{"formula": "the transition state of the gas-phase abstraction Ti(CH3)Cl3 + SiCl3 → Ti(CH3)Cl2 + SiCl4", "case": "doublet path", "xc": "ωB97X-D3(BJ)", "Ti-Cl distance (breaking bond) [Å]": 2.30, "Ti-Cl Mayer bond order (breaking bond)": 0.81, "Si-Cl distance (forming bond) [Å]": 2.53, "Si-Cl Mayer bond order (forming bond)": 0.43}